Computed values

- c-In2O3, defect pair of a Mg-for-In substitution and a Ge-for-In substitution, charge +1, spin 1/2, on the In site with 6 O at a mean 2.18 Å and the In site with 6 O at a mean 2.19 Å, about C1 symmetry, nucleus: In with 6 O at 2.11 to 2.29 Å, 2.29 Å from the atom with the most spin: r2SCAN on HSE06 geometries (remark: a lower, rearranged state exists; the isotropic part lacks core polarization) isotropic hyperfine coupling constant a_iso for ¹¹⁵In -63.8 MHz, anisotropic ¹¹⁵In hyperfine interaction constant b (A∥ = a + 2b) -2.35 MHz